Calculated properties

DFT-r2SCAN predicts that an In atom (bonded to 5 O; 2.12 Å from the defect) at an O vacancy (charge +2; the missing O was bonded to 1 In and 3 Zn; nearest metals In at 2.1 Å, Zn at 2.3 Å, Zn at 2.5 Å, Zn at 2.8 Å and Ga at 3.4 Å) in non-crystalline In–Ga–Zn oxide with [In]:[Ga]:[Zn] = 1:1:2 (remark: not checked against measurements; a learned potential made the glass; without the cell's charged background, about 0.2 eV higher per unit of positive charge; with the core hole its sign may differ) has an In 1s BE shift (initial state only) vs. mean In BE of the defect-free film of 0.39 eV and an initial-state In 1s core-level shift (CLS) from the same atom's binding energy in the pristine structure of 0.39 eV.

DFT-r2SCAN gives an In atom (bonded to 5 O; 3.67 Å from the defect) at an O vacancy (charge +2; the missing O was bonded to 1 Ga and 3 Zn; nearest metals Ga at 1.8 Å, Zn at 2.0 Å, Zn at 2.2 Å, Zn at 2.7 Å and In at 3.6 Å) in non-crystalline In–Ga–Zn oxide with [In]:[Ga]:[Zn] = 2:1:2 (remark: not checked against measurements; a learned potential made the glass; without the cell's charged background, about 0.2 eV higher per unit of positive charge; with the core hole its sign may differ) an In 1s BE shift (initial state only) vs. mean In BE of the defect-free film of 0.51 eV and an initial-state In 1s core-level shift (CLS) from the same atom's binding energy in the pristine structure of 0.21 eV.

DFT-r2SCAN gives an In atom (neighbours O at 2.13, 2.14, 2.16, 2.21, 2.22 and 2.38 Å; nearest metal Zn at 3.02 Å) in a-In-Zn-O (cation ratio In:Zn = 1:3) (pristine structure from quench run 2) (remark: not checked against measurements; a learned potential made the glass) an In 1s BE shift (initial state only) vs. mean In BE of the defect-free film of -0.22 eV.

DFT-r2SCAN predicts that an In atom (bonded to 6 O; 3.05 Å from the defect) at interstitial H (charge +1; as a hydroxyl; nearest metals Ga at 2.4 Å, In at 2.6 Å, Zn at 2.6 Å, Ga at 2.8 Å and In at 3.1 Å) in non-crystalline In–Ga–Zn oxide with [In]:[Ga]:[Zn] = 3:2:1 (remark: not checked against measurements; a learned potential made the glass; without the cell's charged background, about 0.2 eV higher per unit of positive charge; with the core hole its sign may differ) has an In 1s BE shift (initial state only) vs. mean In BE of the defect-free film of -0.52 eV and an initial-state In 1s core-level shift (CLS) from the same atom's binding energy in the pristine structure of 0.09 eV.

DFT-r2SCAN gives an In atom (bonded to 5 O; to 6 O without the defect; 3.18 Å from the defect) at interstitial H (charge -1; as H on metal; nearest metals Zn at 1.7 Å, In at 2.1 Å, Ga at 2.2 Å, In at 3.2 Å and In at 3.7 Å) in amorphous In-Ga-Zn oxide (In:Ga:Zn = 4:1:1) (remark: not checked against measurements; a learned potential made the glass; usually not the lowest form at this charge; includes a lasting rearrangement of the glass; without the cell's charged background, about 0.2 eV higher per unit of positive charge; with the core hole its sign may differ) an In 1s BE shift (initial state only) vs. mean In BE of the defect-free film of 0.22 eV and an initial-state In 1s core-level shift (CLS) from the same atom's binding energy in the pristine structure of 0.31 eV.

DFT-r2SCAN predicts that an In atom (bonded to 5 O and 1 H; to 6 O without the defect; 2.40 Å from the defect) at interstitial H (charge -1; as H on metal; nearest metals Ga at 1.7 Å, In at 2.0 Å, In at 2.4 Å, In at 3.2 Å and Ga at 3.4 Å) in reduced-density amorphous InGaZnO4 (ρ = 4.75 g cm⁻³) (remark: not checked against measurements; a learned potential made the glass; usually not the lowest form at this charge; without the cell's charged background, about 0.2 eV higher per unit of positive charge; with the core hole its sign may differ) has an In 1s BE shift (initial state only) vs. mean In BE of the defect-free film of -0.12 eV and an initial-state In 1s core-level shift (CLS) from the same atom's binding energy in the pristine structure of -0.22 eV.

DFT-r2SCAN gives an In atom (bonded to 6 O; 2.45 Å from the defect) at an O vacancy holding one H (charge +1; as H on metal; the missing O was bonded to 3 In and 1 Zn; nearest metals In at 1.9 Å, In at 2.5 Å, Zn at 2.6 Å, In at 2.7 Å and In at 3.3 Å) in amorphous In-Ga-Zn oxide (In:Ga:Zn = 2:1:1) (remark: not checked against measurements; a learned potential made the glass; includes a lasting rearrangement of the glass; without the cell's charged background, about 0.2 eV higher per unit of positive charge; with the core hole its sign may differ) an In 1s BE shift (initial state only) vs. mean In BE of the defect-free film of 0.70 eV and an initial-state In 1s core-level shift (CLS) from the same atom's binding energy in the pristine structure of 0.20 eV.

DFT-r2SCAN gives an In atom (with a share of the trapped electrons; neighbours O at 2.09, 2.10, 2.19 and 2.21 Å; nearest metal Ga at 2.97 Å; 1.91 Å from the defect) at an O vacancy (charge 0; the missing O was bonded to 2 In and 1 Ga; nearest metals Ga at 1.7 Å, In at 1.9 Å, In at 2.0 Å, Ga at 3.7 Å and In at 3.7 Å) in a-In-Ga-O (cation ratio In:Ga = 1:1) (remark: not checked against measurements; a learned potential made the glass; the structure isn't a minimum in HSE06; with the core hole its sign may differ) an In 1s BE shift (initial state only) vs. mean In BE of the defect-free film of 0.47 eV and an initial-state In 1s core-level shift (CLS) from the same atom's binding energy in the pristine structure of 0.48 eV.

DFT-r2SCAN predicts that an In atom (bonded to 6 O; 3.87 Å from the defect) at interstitial H (charge -1; as H on metal; nearest metals Zn at 1.7 Å, Zn at 1.8 Å, In at 2.6 Å, In at 2.9 Å and Ga at 3.0 Å) in non-crystalline In–Ga–Zn oxide with [In]:[Ga]:[Zn] = 5:1:6 (remark: not checked against measurements; a learned potential made the glass; usually not the lowest form at this charge; without the cell's charged background, about 0.2 eV higher per unit of positive charge; with the core hole its sign may differ) has an In 1s BE shift (initial state only) vs. mean In BE of the defect-free film of -0.32 eV and an initial-state In 1s core-level shift (CLS) from the same atom's binding energy in the pristine structure of 0.20 eV.

DFT-r2SCAN predicts that an In atom (bonded to 5 O; to 6 O without the defect; 2.59 Å from the defect) at an O vacancy (charge +2; the missing O was bonded to 4 In; nearest metals In at 1.9 Å, In at 2.3 Å, In at 2.6 Å, In at 2.8 Å and In at 3.0 Å) in a-In2O3 (remark: not checked against measurements; a learned potential made the glass; without the cell's charged background, about 0.2 eV higher per unit of positive charge; with the core hole its sign may differ) has an In 1s BE shift (initial state only) vs. mean In BE of the defect-free film of 0.34 eV and an initial-state In 1s core-level shift (CLS) from the same atom's binding energy in the pristine structure of -0.21 eV.

DFT-r2SCAN predicts that an In atom (bonded to 5 O; 3.96 Å from the defect) at an O vacancy (charge +2; the missing O was bonded to 2 In, 1 Ga and 1 Zn; nearest metals Zn at 1.9 Å, In at 2.3 Å, In at 2.5 Å, Ga at 2.5 Å and Ga at 3.6 Å) in non-crystalline In–Ga–Zn oxide with [In]:[Ga]:[Zn] = 10:1:1 (remark: not checked against measurements; a learned potential made the glass; without the cell's charged background, about 0.2 eV higher per unit of positive charge; with the core hole its sign may differ) has an In 1s BE shift (initial state only) vs. mean In BE of the defect-free film of 0.48 eV and an initial-state In 1s core-level shift (CLS) from the same atom's binding energy in the pristine structure of 0.23 eV.

DFT-r2SCAN gives an In atom (bonded to 6 O; 3.52 Å from the defect) at an O vacancy holding one H (charge -1; as H on metal; the missing O was bonded to 1 Ga and 3 Zn; nearest metals Zn at 1.7 Å, Zn at 1.8 Å, Zn at 2.3 Å, Ga at 2.8 Å and In at 3.5 Å) in amorphous In-Ga-Zn oxide (In:Ga:Zn = 1:2:1) (remark: not checked against measurements; a learned potential made the glass; metals trap two of the electrons, and in HSE06 such forms are almost never as stable as charge +1; without the cell's charged background, about 0.2 eV higher per unit of positive charge; with the core hole its sign may differ) an In 1s BE shift (initial state only) vs. mean In BE of the defect-free film of -0.67 eV and an initial-state In 1s core-level shift (CLS) from the same atom's binding energy in the pristine structure of -0.15 eV.

DFT-r2SCAN gives an In atom (bonded to 5 O; 3.56 Å from the defect) at an O vacancy holding one H (charge -1; as H on metal; the missing O was bonded to 3 In and 1 Ga; nearest metals In at 2.0 Å, Ga at 2.1 Å, In at 2.5 Å, In at 3.3 Å and In at 3.6 Å) in amorphous In-Ga oxide (In:Ga = 3:1) (remark: not checked against measurements; a learned potential made the glass; it may ionize in a larger cell; metals trap two of the electrons, and in HSE06 such forms are almost never as stable as charge +1; includes a lasting rearrangement of the glass; without the cell's charged background, about 0.2 eV higher per unit of positive charge; with the core hole its sign may differ) an In 1s BE shift (initial state only) vs. mean In BE of the defect-free film of 0.28 eV and an initial-state In 1s core-level shift (CLS) from the same atom's binding energy in the pristine structure of 0.20 eV.

DFT-r2SCAN gives an In atom (bonded to 4 O; to 5 O without the defect; 3.71 Å from the defect) at an O vacancy (charge +2; the missing O was bonded to 4 Zn; nearest metals Zn at 2.0 Å, Zn at 2.1 Å, Zn at 2.2 Å, Zn at 2.8 Å and Zn at 3.3 Å) in amorphous In-Ga-Zn oxide (In:Ga:Zn = 1:1:4) (remark: not checked against measurements; a learned potential made the glass; without the cell's charged background, about 0.2 eV higher per unit of positive charge; with the core hole its sign may differ) an In 1s BE shift (initial state only) vs. mean In BE of the defect-free film of -0.21 eV and an initial-state In 1s core-level shift (CLS) from the same atom's binding energy in the pristine structure of 0.16 eV.

DFT-r2SCAN gives an In atom (bonded to 6 O; 2.65 Å from the defect) at interstitial H (charge -1; as a hydroxyl; nearest metals In at 2.3 Å, In at 2.5 Å, Zn at 2.5 Å, In at 2.6 Å and In at 2.8 Å) in non-crystalline In–Ga–Zn oxide with [In]:[Ga]:[Zn] = 4:2:3 (remark: not checked against measurements; a learned potential made the glass; metals trap two of the electrons, and in HSE06 such forms are almost never as stable as charge +1; without the cell's charged background, about 0.2 eV higher per unit of positive charge; with the core hole its sign may differ) an In 1s BE shift (initial state only) vs. mean In BE of the defect-free film of 0.32 eV and an initial-state In 1s core-level shift (CLS) from the same atom's binding energy in the pristine structure of 0.26 eV.

DFT-r2SCAN predicts that an In atom (bonded to 6 O; 3.30 Å from the defect) at interstitial H (charge -1; as H on metal; nearest metals Zn at 1.6 Å, In at 2.0 Å, In at 3.3 Å, Ga at 3.4 Å and In at 3.6 Å) in non-crystalline In–Ga–Zn oxide with [In]:[Ga]:[Zn] = 2:2:1 (remark: not checked against measurements; a learned potential made the glass; usually not the lowest form at this charge; includes a lasting rearrangement of the glass; without the cell's charged background, about 0.2 eV higher per unit of positive charge; with the core hole its sign may differ) has an In 1s BE shift (initial state only) vs. mean In BE of the defect-free film of 0.06 eV and an initial-state In 1s core-level shift (CLS) from the same atom's binding energy in the pristine structure of -0.10 eV.

DFT-r2SCAN gives an In atom (bonded to 6 O; 2.50 Å from the defect) at interstitial H (charge +1; as a hydroxyl; nearest metals Ga at 2.4 Å, In at 2.5 Å, Ga at 2.6 Å, In at 2.7 Å and Ga at 2.8 Å) in a-In-Ga-O (cation ratio In:Ga = 1:2) (remark: not checked against measurements; a learned potential made the glass; without the cell's charged background, about 0.2 eV higher per unit of positive charge; with the core hole its sign may differ) an In 1s BE shift (initial state only) vs. mean In BE of the defect-free film of 0.44 eV and an initial-state In 1s core-level shift (CLS) from the same atom's binding energy in the pristine structure of -0.07 eV.

DFT-r2SCAN predicts that an In atom (bonded to 5 O; 3.10 Å from the defect) at interstitial H (charge +1; as a hydroxyl; nearest metals Ga at 2.5 Å, Ga at 2.6 Å, In at 2.7 Å, In at 2.8 Å and In at 2.9 Å) in amorphous In-Ga oxide (In:Ga = 2:1) (remark: not checked against measurements; a learned potential made the glass; without the cell's charged background, about 0.2 eV higher per unit of positive charge; with the core hole its sign may differ) has an In 1s BE shift (initial state only) vs. mean In BE of the defect-free film of 0.04 eV and an initial-state In 1s core-level shift (CLS) from the same atom's binding energy in the pristine structure of -0.02 eV.

DFT-r2SCAN gives an In atom (bonded to 5 O; 3.62 Å from the defect) at an O vacancy (charge +2; the missing O was bonded to 4 In; nearest metals In at 2.1 Å, In at 2.2 Å, In at 2.4 Å, In at 2.8 Å and In at 3.6 Å) in a-In-Zn-O (cation ratio In:Zn = 5:1) (remark: not checked against measurements; a learned potential made the glass; without the cell's charged background, about 0.2 eV higher per unit of positive charge; with the core hole its sign may differ) an In 1s BE shift (initial state only) vs. mean In BE of the defect-free film of 0.32 eV and an initial-state In 1s core-level shift (CLS) from the same atom's binding energy in the pristine structure of -0.05 eV.

DFT-r2SCAN gives an In atom (bonded to 5 O and 1 H; to 6 O without the defect; 2.22 Å from the defect) at an O vacancy holding one H (charge +1; as H on metal; the missing O was bonded to 3 In and 1 Ga; nearest metals Ga at 1.8 Å, In at 2.2 Å, In at 2.3 Å, In at 2.3 Å and In at 3.4 Å) in non-crystalline In–Ga–Zn oxide with [In]:[Ga]:[Zn] = 5:1:3 (remark: not checked against measurements; a learned potential made the glass; without the cell's charged background, about 0.2 eV higher per unit of positive charge; with the core hole its sign may differ) an In 1s BE shift (initial state only) vs. mean In BE of the defect-free film of 0.28 eV and an initial-state In 1s core-level shift (CLS) from the same atom's binding energy in the pristine structure of 0.35 eV.

DFT-r2SCAN gives an In atom (bonded to 5 O; to 6 O without the defect; 2.49 Å from the defect) at an O vacancy (charge +2; the missing O was bonded to 4 In; nearest metals In at 2.3 Å, In at 2.4 Å, In at 2.5 Å, In at 2.6 Å and In at 3.6 Å) in non-crystalline In–Ga–Zn oxide with [In]:[Ga]:[Zn] = 3:1:1 (remark: not checked against measurements; a learned potential made the glass; without the cell's charged background, about 0.2 eV higher per unit of positive charge; with the core hole its sign may differ) an In 1s BE shift (initial state only) vs. mean In BE of the defect-free film of 0.35 eV and an initial-state In 1s core-level shift (CLS) from the same atom's binding energy in the pristine structure of 0.32 eV.

DFT-r2SCAN gives an In atom (bonded to 5 O; 3.74 Å from the defect) at an O vacancy (charge +2; the missing O was bonded to 1 In and 2 Ga; nearest metals In at 2.2 Å, Ga at 2.2 Å, Ga at 2.3 Å, In at 3.4 Å and Zn at 3.4 Å) in amorphous In-Ga-Zn oxide (In:Ga:Zn = 2:3:1) (remark: not checked against measurements; a learned potential made the glass; without the cell's charged background, about 0.2 eV higher per unit of positive charge; with the core hole its sign may differ) an In 1s BE shift (initial state only) vs. mean In BE of the defect-free film of 0.05 eV and an initial-state In 1s core-level shift (CLS) from the same atom's binding energy in the pristine structure of -0.02 eV.

DFT-r2SCAN predicts that an In atom (bonded to 6 O; 3.95 Å from the defect) at an O vacancy holding two H (charge +2; as one H on metal and a hydroxyl; the missing O was bonded to 3 In and 1 Zn; nearest metals Zn at 1.9 Å, In at 2.2 Å, In at 2.2 Å, In at 2.7 Å and Zn at 3.3 Å) in a-In-Zn-O (cation ratio In:Zn = 1:1) (remark: not checked against measurements; a learned potential made the glass; the structure isn't a minimum in HSE06; without the cell's charged background, about 0.2 eV higher per unit of positive charge; with the core hole its sign may differ) has an In 1s BE shift (initial state only) vs. mean In BE of the defect-free film of -0.10 eV and an initial-state In 1s core-level shift (CLS) from the same atom's binding energy in the pristine structure of 0.03 eV.